{"formula": "In₄AlPAs₄", "sg": "Imm2, #44", "xc": "DFT-r2SCAN", "isotropic shear modulus μ (Hill approximation) [GPa]": 32.81, "Young's modulus (Voigt–Reuss–Hill average) [GPa]": 83.91, "polycrystalline Poisson's ratio ν (Hill average)": 0.279, "empirical Vickers hardness estimate [GPa]": 4.954, "polycrystalline P-wave velocity [km s⁻¹]": 4.584}
{"formula": "C₆H₁₂N₂S₄", "sg": "P-1, #2", "xc": "r2SCAN+rVV10", "E_onset (α = 10 μm⁻¹) [eV]": 1.507, "R at 589 nm [%]": 15.38, "refractive index n (λ = 589 nm)": 2.024, "Im(ñ) at 589 nm": 0.650, "refractive index n (λ = 193 nm)": 1.844, "Im(ñ) at 193 nm": 0.628}
{"formula": "Mg4SSe2Te", "sg": "Pmm2", "case": "at 2 GPa", "xc": "DFT-r2SCAN", "cell length a [angstrom]": 4.193, "b lattice parameter [angstrom]": 8.443, "unit-cell parameter c [angstrom]": 5.844, "density [g/cm3]": 3.330, "average distance from each atom to its closest neighbor [angstrom]": 2.512, "mean distance between the magnesium site and the 4 closest atoms [angstrom]": 2.567}
{"formula": "Fr₃HCl₂", "sg": "P-3m1, #164", "xc": "DFT-r2SCAN", "cell volume per atom [Å³/atom]": 42.3}
{"formula": "Zr4Ni5Ag3Sn4", "sg": "P-43m", "xc": "DFT-r2SCAN", "cell volume per atom [Å³/atom]": 16.9}
{"formula": "TaIr₂Co", "sg": "Ama2, #40", "xc": "HSEsol+SOC", "cell volume per atom [Å³/atom]": 13.5}
{"formula": "Pb₂Mg₃S₄Se", "sg": "R3m, #160", "xc": "DFT-r2SCAN", "direction-averaged hole mass mh (harmonic mean) [m₀]": 2.278}
{"formula": "In₂Al₄As₅Bi", "sg": "P3m1, #156", "case": "-1.5% biaxial strain parallel to (0001)", "xc": "DFT-PBEsol", "strain energy per atom [meV atom⁻¹]": 4.870, "mean in-plane normal stress in the tension-positive convention [GPa]": -2.035}